First-principles data

formula, symmetry, method, ρ [g/cm3], ΔE vs. competing phases [meV/atom], energy of cohesion [eV atom⁻¹]
Be1 S5 Zn4, I-4m2, r2SCAN, 3.87, 22, 3.45